- free-standing (101) slab of tetragonal (P42/nmc) HfO2 with 5 cation layers, planes indexed using lattice constants 3.6, 3.6, 5.2 Å, after adsorption of 6 H2O on each face of the 45 Å² cell: r2SCAN+rVV10 (remark: not checked against measurements) layer-averaged bond length for cation layer 1 (layer 1 outermost, both faces averaged) 2.116 Å, layer-averaged bond length for cation layer 2 (layer 1 outermost, both faces averaged) 2.138 Å, layer-averaged bond length for cation layer 3 (layer 1 outermost, both faces averaged) 2.138 Å
- m-ZrO2 (001) slab in vacuum (P21/c, 8 cation layers), 27 Å² surface cell, 2 H2O added to each of the top and bottom faces: r2SCAN+rVV10 (remark: not checked against measurements) layer-averaged bond length for cation layer 1 (layer 1 outermost, both faces averaged) 2.148 Å, layer-averaged bond length for cation layer 2 (layer 1 outermost, both faces averaged) 2.141 Å, layer-averaged bond length for cation layer 3 (layer 1 outermost, both faces averaged) 2.142 Å, layer-averaged bond length for cation layer 4 (layer 1 outermost, both faces averaged) 2.142 Å
- Pca2_1 Hf0.5Zr0.5O2 (001) slab in vacuum (6 cation layers), spontaneous polarization along c, Hf/Zr/Hf/Zr plane sequence, 4 H2O/26 Å² adsorbed on each face, 1 H⁺/26 Å² shifted from the + face to the − face: r2SCAN+rVV10 (remark: not checked against measurements) avg. bond length (cation layer no. 1 from the +P surface) 2.137 Å, avg. bond length (cation layer no. 2 from the +P surface) 2.142 Å, avg. bond length (cation layer no. 3 from the +P surface) 2.140 Å, avg. bond length (cation layer no. 4 from the +P surface) 2.140 Å, avg. bond length (cation layer no. 5 from the +P surface) 2.141 Å, avg. bond length (cation layer no. 6 from the +P surface) 2.136 Å